Simulation summary

r2SCAN+D3(BJ) gives the monoclinic Y2RhSn(100) surface (P21/m) (11.6 Å film) a density of states N(E) averaged over approximately EF ± 0.2 eV of 0.678 states/eV per atom. HSE06 gives the hexagonal KZnP(11-20) surface (P63/mmc) (4.0 Å film) an average nearest-neighbour interatomic distance of 2.525 Å, a distance between the top and bottom atomic planes of the slab of 4.158 Å and a min. internuclear distance of 2.220 Å. r2SCAN predicts that Ta substituting for Nb in Ba4Nb2O9 (P63/m) (1 in 4) (remark: doubtful) has an energy of substitution of -0.6 eV. Experiment gives La (Fm-3m) a = 5.303 Å (β, fcc, above 310 C) and a density of 6.17 g/cm³ (β (cubic)). r2SCAN gives fcc La (Fm-3m) a cell length a of 5.275 Å, a ρ of 6.285 g/cc, an average nearest-neighbour interatomic distance of 3.730 Å and a La–neighbour distance averaged over the 12 closest atoms of 3.730 Å. r2SCAN+D3(BJ) gives a Nb dopant on a vanadium site in cubic RbVN2 (Fd-3m) (6.25% Nb) a calculated largest spacing between adjacent energy levels near the Fermi level of 0.812 eV and a calculated energy of the lowest unoccupied state relative to the highest occupied state of 0.812 eV. r2SCAN gives the hexagonal CrPt3(0001) surface (P63/mmc) (6.7 Å film) a work function of 5.3 eV. r2SCAN predicts that a Pb dopant on a Ga site (site 1 of 3) in rhombohedral ordered Ga0.375Al0.625P (R3m) (1 in 9) has a calculated largest spacing between adjacent energy levels near the Fermi level of 1.133 eV and a calculated energy of the lowest unoccupied state relative to the highest occupied state of 0.000 eV. HSE06 predicts that an Al dopant on a Ga site (site 2 of 6) in trigonal Ga3P2As (P3m1) (1 in 24) (remark: doubtful: it includes the strain energy of another functional's geometry) has an energy of substitution of -0.4 eV. HSE06 predicts that a neutral Ir antisite on the Pt site in cubic Ir7Pt (Fm-3m) (32-atom cell) has a density of states N(E) averaged over approximately EF ± 0.4 eV of 0.784 states/eV per atom. vdW-DF3-opt2 gives the rhombohedral Ag4CuS2(0001) surface (R-3m) (21.3 Å film) a work function of 4.9 eV. MS0 gives triclinic Sc6Te5BrS6 (P-1) (far pair) a density of states N(E) averaged over approximately EF ± 0.4 eV of 0.248 states/eV per atom. r2SCAN predicts that the tetragonal Ba2NbO4(001) surface (I4/mmm) (13.2 Å film) has a specific surface energy of 0.5 J m⁻². r2SCAN predicts that a neutral Rh monovacancy in orthorhombic Y5Rh2Pt (Fmmm) (32-atom cell) has a density of states N(E) averaged over approximately EF ± 0.4 eV of 0.841 states/eV per atom. r2SCAN+D3(BJ) predicts that the rhombohedral ordered InP0.25Sb0.75(11-20) surface (R3m) (4.5 Å film) has an ionization energy of 5.2 eV. HSE06 predicts that a neutral P monovacancy (site 4 of 4) in orthorhombic InGa6P7 (Imm2) (28-atom cell) has a calculated largest spacing between adjacent energy levels near the Fermi level of 1.370 eV and a calculated energy of the lowest unoccupied state relative to the highest occupied state of 0.000 eV. vdW-DF2 gives the (11-20) surface of Ni2CuAl4 (R3m) (4.1 Å film) (remark: doubtful: it includes the strain energy of another functional's geometry) a specific surface energy of 0.9 J m⁻².